First-principles data

We ran DFT (r2SCAN) on Co6Ni [R-3] and found that its enthalpy of formation is 0.01 eV/atom.
We ran DFT (PBE) on Ni2Ir3Cu5 [P-4] and found that its calculated energy band gap is 0.00 eV.
We ran r2SCAN+U fit to orders on CoFeF6 [P2_1/c] (transition: Néel) and found that its Néel temperature in the mean-field approximation from a fit to the energies of magnetic configurations is 544 K, its paramagnetic Curie temperature θ_p by total-energy mapping of magnetic orders is -562 K, its spin-wave bandwidth from exchange constants fitted to magnetic orderings is 77 meV and its spin-wave velocity (total-energy mapping) is 21.3 km s⁻¹.
When Fe3O2F5 [C2] (transition: Néel) is calculated with r2SCAN linear response, the linear-response Curie–Weiss temperature Θ_CW is -1046 K, the linear-response magnon bandwidth W is 127 meV and the spin-wave velocity (linear response) is 31.6 km s⁻¹.
When TaNSe [R-3m] is calculated with r2SCAN+rVV10, the D_calc is 9.18 g/cc, the E_compound − E_competing phases is -72 meV per atom and the energy of cohesion is 6.44 eV/atom.
When Ca5Ti3F16 [R-3m] is calculated with DFT (r2SCAN), the enthalpy of formation is -3.85 eV/atom.
When InAlSe3 [Cc] is calculated with hybrid DFT (HSE06), the calculated direct band gap is 2.18 eV.
We ran DFT (r2SCAN) on Y2NiAu [Fm-3m] and found that its magnetization M is 0.00 μB per atom.